Simulation summary

crystal & space group & system & theory & work function [eV] \\
\hline
Sc$_{3}$PdO (scandium palladium oxide) & Cmcm, orthorhombic & (110) facet, t$_{film}$ = 12.7 Å & r2SCAN & 3.31 \\
ZrAuIn & P63mc & (11-20) surface, 6.9 Å film & PBEsol & 4.53 \\
Ba$_{2}$PtSi (barium platinum silicide) & R3m, rhombohedral & (11-20) facet, t$_{film}$ = 4.3 Å & r2SCAN & 2.43 \\
V$_{7}$Ge (vanadium germanide) & I4/mmm, tetragonal & (100) facet, t$_{film}$ = 10.5 Å & PBEsol & 4.67 \\